formula & space group & system & method & remark & result \\
\hline
a regular Si-Si bond with added O near the interface of SiO2 on Si0.75Ge0.25(001) strained to Si & - & 1.6 Å into the Si0.75Ge0.25 from interface 1 & HSE06 hybrid DFT & one site in one model; not checked against measurements & energy required to remove the O atom to a free neutral atom at fixed defect charge 0 7.01 eV; E$_{bind}$(O) (relative to the isolated atom, ε$_F$ at the VBM of Si$_{0.75}$Ge$_{0.25}$, positive if exothermic) 7.01 eV; O binding energy E$_b$ (free-atom reference, positive if bound, E$_F$ at Si$_{0.75}$Ge$_{0.25}$ midgap) 7.01 eV; E$_b$ vs. free O atom (E$_F$ = E$_c$ of Si$_{0.75}$Ge$_{0.25}$, > 0 if bound) 7.01 eV \\
amorphous oxide of In and Ga in the atomic ratio 3:1 & - & O atom (bonded to 2 In and 1 Ga; to 3 In and 1 Ga without the defect; 2.85 Å from the defect) at an O vacancy holding one H (charge +1; as H on metal; the missing O was bonded to 3 In and 1 Ga; nearest metals Ga at 1.8 Å, In at 2.2 Å, In at 2.3 Å, In at 2.8 Å and Ga at 3.4 Å) & r2SCAN meta-GGA & not checked against measurements; a learned potential made the glass; without the cell's charged background, about 0.2 eV higher per unit of positive charge; with the core hole its sign may differ & initial-state contribution to the O 1s binding energy shift from the average over O atoms in the defect-free film -0.13 eV; initial-state O 1s core-level shift (CLS) from the same atom's binding energy in the pristine structure 0.12 eV \\
diamond-cubic Ge & Fd-3m & In on Ge's site next to In on Ge's site, net spin 0 μB at charge 0 and 1 μB at charge -1 & HISS & the pair isn't bound at some charges; from an extrapolated curve; such barriers missed their lab check, and real ones can be far lower & classical barrier for electron capture at charge state 0 (configuration-coordinate diagram) 0.22 eV \\
amorphous InGaZnO$_4$ with 6.9 OH groups/nm² & - & surface O atom (bonded to Ga, and to Si of the adsorbate; 0.4 Å above the adsorbate-free surface's top heavy atom) beside the adsorbed product of the step O-SiHCl2* + H2O → O-SiHCl(OH)* + HCl (earlier: SiHCl3 binds at O-H and loses Cl as HCl), 0.86 nm⁻² coverage & HSE06 ΔSCF on r2SCAN+rVV10 geometries & its lab check passed, but had no case like this; one small patch, and a learned potential made the glass; the surface is metastable, as it has a lower form; the product may have lower forms & E$_B$(O 1s) (adsorbate-free surface E$_{vac}$ = 0, calibrated to one experimental line) 536.13 eV; binding energy offset of the oxygen 1s photoemission peak from the substrate's own peak 1.60 eV \\
amorphous Ta$_2$O$_5$ with a surface OH density of 4.7 nm⁻² & - & etch step *Ta + *OH + HF(g) + HF(g) → *Ta-F + HF(g) + H2O(g) (HF turning OH into H2O, with a second HF as the proton's relay), at a site with one Ta that starts bonded to O at 1.88, O at 1.89, O at 1.90, O at 1.91 and O at 2.05 Å, 1.27 nm² cell & HSE06-D3(BJ)//r2SCAN+rVV10 & one patch of a glass that a learned potential made; the surface is metastable, as it has a lower form & position of the slab's lowest empty electronic level after the step and loss of any gaseous product (vacuum level set to zero) -3.05 eV \\
iridium & Fm$\bar{3}$m & solute element Mo at the (111)-oriented free surface, Mo adatom in a terrace hcp hollow of the unreconstructed stepped (332) surface, 12.5 Å terraces separated by close-packed B steps with triangular microfacets, one adatom per 8.1 Å of step & RPBE on rescaled PBEsol geometries & - & magnetic moment on the Mo atom 0.0 μ_B \\
bare monoclinic ZrO2(-111) & - & ordered monolayer of the phosphonic acid C7H9O3P (R-PO(OH)2 → RPO3H* + H*, R = benzyl, H* on a surface anion), 4.51 molecules per nm², 2 per cell & BEEF-vdW on rev-vdW-DF2 geometries & this kind of calculation missed its lab check; such changes were mostly too negative; a proton has passed between the heads, so the equation gives their average form & vacuum level shift ΔE$_{vac}$ on coating, excluding band bending -0.73 eV \\
gas-phase ion-pair formation e⁻ + Mn(OH)(Me-amd) → Mn(Me-amd)⁺ + OH⁻ + e⁻ & - & Me-amd: N,N'-dimethylacetamidinato & B2GP-PLYP-D3(BJ)//ωB97X-D3(BJ) & not checked against measurements & thermochemical onset at 0 K 8.61 eV \\
acetylacetone (enol) adsorbed on fluorinated bixbyite Y2O3(111), with 9.3 F per nm² & - & coverage 0.52 per nm², intact & r2SCAN+rVV10 & one of several forms of this termination; at best metastable, as a reacted form is lower in r2SCAN+rVV10 & surface deformation energy 1.37 eV; adsorbate distortion energy 2.11 eV; interaction energy of the strained adsorbate and surface in the distortion/interaction analysis -4.79 eV; nonlocal vdW term of the adsorption energy -0.50 eV \\
a-HfO$_2$ with OH at 6.7 per nm², then bromine-substituted (Br for OH, 6.7 per nm²) & - & recoil ejection of HfBr2 from the surface, 11.31 eV recoil of HfBr$_2$ as a whole along the outward surface normal, 2 Hf-O and 1 Hf-Br bonds to the surface, Hf 2.07 Å below the highest atom, 1.19 nm² cell, 0 K, single trajectory, departing fragment = kicked atoms plus any ligands still attached, minus any atoms that broke away & r2SCAN molecular dynamics & may be off, as the trajectory didn't conserve energy well; a learned potential made the glass & vertical rise of the escaping fragment at 23.04 fs 0.57 angstrom; vertical rise of the escaping fragment at 43.92 fs 1.03 angstrom; vertical rise of the escaping fragment at 67.82 fs 1.52 angstrom; vertical rise of the escaping fragment at 94.31 fs 2.01 angstrom; vertical rise of the escaping fragment at 124.06 fs 2.52 angstrom; vertical rise of the escaping fragment at 158.27 fs 3.04 angstrom \\
F-bearing amorphous Al$_2$O$_3$, rearranged & - & one impact of a neutral 25 eV Ar atom, incident along the surface normal, aim point 0.1 Å from the topmost Al, trajectory 0.84 Å from F (1.3 Å above the top) and 0.10 Å from a top Al, T = 0 K, at peak force on the projectile & r2SCAN molecular dynamics & one trajectory, not a mean; a learned potential made the glass & net force on the projectile 21.9 eV/Å; projectile distance to the closest fluorine atom 1.65 angstrom; instantaneous penetration depth of the projectile from the topmost host atom (negative above it) -2.44 angstrom; kinetic energy of the projectile 14.85 eV \\
sphalerite-type Zn$_{0.67}$Mg$_{0.33}$O with Sc occupying 4.17% of the cation sublattice and compensating vacancies occupying 2.08% of it & - & fully relaxed, single Zn$_{29}$Mg$_{16}$Sc$_2$O$_{48}$ SQS & DFT-LDA & not checked against measurements & lattice parameter a 4.512 angstrom \\